orthorhombic Ag₃AuMg (Cmcm, no. 63), (0 0 1) surface plane, 8.1 Å film by DFT-r2SCAN → surface formation energy 1.07 J m⁻²
tetragonal NiPZr₄ (P4/mcc, no. 124), (1 0 1) surface plane, 8.1 Å film by GAM (remark: doubtful: it includes the strain energy of another functional's geometry) → surface formation energy 2.03 J m⁻²
NiIn2 (Fddd), (010) surface, 7.0 Å film by r2SCAN+rVV10 → surface formation energy 1.07 J m⁻²
hexagonal CCaFO₃Rb (P6̄m2, no. 187), (112̄0) surface plane, 10.2 Å film by GAM (remark: doubtful: it includes the strain energy of another functional's geometry) → surface formation energy 0.42 J m⁻²
MoPt2Ge3 (Pmc21), (010) surface, 9.3 Å film by WC (remark: doubtful: it includes the strain energy of another functional's geometry) → surface formation energy 2.27 J m⁻²
tetragonal Ag₂ScY₃ (P4/mmm, no. 123), (1 0 1) surface plane, 10.2 Å film by DFT-PBEsol → surface formation energy 1.26 J m⁻²
monoclinic MgSn₅Te₆ (C2/m, no. 12), (0 1 0) surface plane, 19.8 Å film by rVV10 (remark: doubtful: it includes the strain energy of another functional's geometry) → surface formation energy 0.47 J m⁻²
hexagonal Ge₂MoW (P6̄m2, no. 187), (112̄0) surface plane, 6.3 Å film by optB88-vdW (remark: doubtful: it includes the strain energy of another functional's geometry) → surface formation energy 1.99 J m⁻²
orthorhombic In₂NiSc₂Sn₄ (Cmmm, no. 65), (1 0 0) surface plane, 6.3 Å film by DFT-r2SCAN → surface formation energy 0.96 J m⁻²
tetragonal Mg₄Pt₅Y (P4/mmm, no. 123), (1 1 0) surface plane, 9.4 Å film by DFT-HSE06 (remark: doubtful: it includes the strain energy of another functional's geometry) → surface formation energy 1.08 J m⁻²
trigonal AsB₂InP₂ (P3m1, no. 156), (112̄0) surface plane, 7.0 Å film by DFT-PBEsol → surface formation energy 0.53 J m⁻²
monoclinic potassium iododichloride (KICl₂) (C2/c, no. 15), (0 0 1) surface plane, 8.7 Å film by DFT (LDA) (remark: doubtful: it includes the strain energy of another functional's geometry) → surface formation energy 0.10 J m⁻²